## a-SiO2 terminated by OH at an areal density of 4.1 nm⁻², band of the umbrella of SiH3 bonded to O (one mode per cell) at the reacting site before the step O-H* + O-SiH3* → (O)2SiH2* + H2 (earlier: SiH3(NiPr2) binds at O-H and loses NiPr2 as HNiPr2), A_cell = 1.5 nm²
r2SCAN+rVV10 results
remark: such values missed their lab check in r2SCAN+rVV10; one small patch, and a learned potential made the glass
harmonic wavenumber: 967 cm-1

## otherwise H-passivated (110) surface of Si, band of the symmetric Si-Cl stretch of Cl bonded to Si (mixed with the Si-Si stretch of SiH bonded to two Cl and Si; one mode per cell) at the reacting site after the step SiH2Cl2(g) → SiHCl2* + H* (at two bonded surface atoms (bare Si and bare Si)), A_cell = 1.3 nm²
PBEsol results
remark: the product may have lower forms
harmonic wavenumber: 517 cm-1